V3Ti5B8C4 [R-3m] by r2SCAN (remark: the magnetic order is undecided) -> net spin moment 0.0 Bohr magnetons per atom
TaSi2 [I4/mmm] by r2SCAN -> net spin moment 0.0 Bohr magnetons per atom
NbSbO5 [Cc] by r²SCAN+rVV10 -> net spin moment 0.0 Bohr magnetons per atom
CeTe2I2 [C2/m] by r²SCAN+rVV10 (remark: the magnetic order is undecided) -> net spin moment 0.0 Bohr magnetons per atom
Cs2ZnSnS4 [C2] by r²SCAN+rVV10 -> net spin moment 0.0 Bohr magnetons per atom
LuLiK2H6 [Fm-3m] by r2SCAN -> net spin moment 0.0 Bohr magnetons per atom
NaTl2SbTe3 [P213] by r²SCAN+rVV10 -> net spin moment 0.0 Bohr magnetons per atom
C [Fd-3m] by HSE06 -> net spin moment 0.0 Bohr magnetons per atom
Bi2PbTe7 [P-3m1] by r²SCAN+rVV10 -> net spin moment 0.0 Bohr magnetons per atom
Ni8CsSi8 [P4/m] by r2SCAN -> net spin moment 0.0 Bohr magnetons per atom
NiScNd [Pnma] by BEEF-vdW (remark: 4f moments left out) -> net spin moment 0.0 Bohr magnetons per atom
GaBe2GeSiN5 [P21] by r2SCAN -> net spin moment 0.0 Bohr magnetons per atom